Formula, Case, Functional, Remark, Result
"gallium zinc oxide (amorphous, 2 Ga per 1 Zn)", "O vacancy (charge +1; the missing O was bonded to 2 Ga and 2 Zn; nearest metals Zn at 1.8 Å, Zn at 1.8 Å, Ga at 2.1 Å, Ga at 2.4 Å and Ga at 3.5 Å)", LAK on r2SCAN geometries, not checked against measurements; a learned potential made the glass; this form is never the stable one in HSE06, "standard deviation of the whole ESR pattern from In, Ga and H hyperfine splittings 3.4 mT; standard deviation of the whole ESR pattern from In, Ga and H hyperfine splittings (without the nucleus that adds most) 2.8 mT; participation ratio of the spin (as a share of a cell of about 170 atoms) 0.049"
amorphous-phase Ga2O3, "O vacancy holding one H (charge 0; as H on metal; the missing O was bonded to 3 Ga; nearest metals Ga at 1.5 Å, Ga at 1.7 Å, Ga at 2.7 Å, Ga at 2.8 Å and Ga at 3.4 Å)", DFT-r2SCAN, not checked against measurements; a learned potential made the glass; this form is never the stable one in HSE06, "standard deviation of the whole ESR pattern from In, Ga and H hyperfine splittings 99.5 mT; standard deviation of the whole ESR pattern from In, Ga and H hyperfine splittings (without the nucleus that adds most) 10.5 mT; participation ratio of the spin (as a share of a cell of about 180 atoms) 0.033"